First-principles data

- SnMo5O8 (P21/c): r²SCAN crystallographic density D_x 7.35 g/cm³, decomposition energy (negative if stable) 10 meV atom⁻¹, crystal binding energy relative to isolated atoms 5.67 eV atom⁻¹
- BaCaSn6 (P4/mmm): r²SCAN crystallographic density D_x 6.45 g/cm³, decomposition energy (negative if stable) 117 meV atom⁻¹, crystal binding energy relative to isolated atoms 3.31 eV atom⁻¹, DOS at the Fermi level 0.25 per eV per atom
- CsAlTe2 (C2/c): r2SCAN+rVV10 crystallographic density D_x 4.41 g/cm³, decomposition energy (negative if stable) -106 meV atom⁻¹, crystal binding energy relative to isolated atoms 3.39 eV atom⁻¹
- 2H-LiNbSe₂: r²SCAN crystallographic density D_x 5.87 g/cm³, decomposition energy (negative if stable) -28 meV atom⁻¹, crystal binding energy relative to isolated atoms 4.51 eV atom⁻¹
- Sr₂InO(OH)₃ (P3m1): r²SCAN crystallographic density D_x 3.59 g/cm³, crystal binding energy relative to isolated atoms 4.28 eV atom⁻¹
- Sr4Ga4Al3Ge16 (P-43n): r²SCAN crystallographic density D_x 5.11 g/cm³, crystal binding energy relative to isolated atoms 3.68 eV atom⁻¹, DOS at the Fermi level 0.166 per eV per atom
- Sn₃As₂ (R3̄m): optB86b-vdW crystallographic density D_x 6.52 g/cm³, decomposition energy (negative if stable) 9 meV atom⁻¹, DOS at the Fermi level 0.31 per eV per atom
- stannite Ag2ZnSiSe4 (I-42m): r²SCAN crystallographic density D_x 5.37 g/cm³, decomposition energy (negative if stable) 42 meV atom⁻¹, crystal binding energy relative to isolated atoms 3.18 eV atom⁻¹
- molybdenum trioxide (P2₁): r2SCAN+U crystallographic density D_x 3.98 g/cm³, decomposition energy (negative if stable) 6 meV atom⁻¹ [experiment: MoO3 (Pnma): density = 4.632 g/cm³]
- CuCdMnPtO6 (Pmmm): r2SCAN+rVV10 crystallographic density D_x 8.09 g/cm³, decomposition energy (negative if stable) 19 meV atom⁻¹, crystal binding energy relative to isolated atoms 4.49 eV atom⁻¹
- BaPr₂Te₂F₄ (I4/mmm): r²SCAN crystallographic density D_x 6.33 g/cm³, decomposition energy (negative if stable) 111 meV atom⁻¹
- NaCaTi₂W₂Co₄GeAs₅ (Pm): r²SCAN crystallographic density D_x 7.25 g/cm³, decomposition energy (negative if stable) 54 meV atom⁻¹, crystal binding energy relative to isolated atoms 4.64 eV atom⁻¹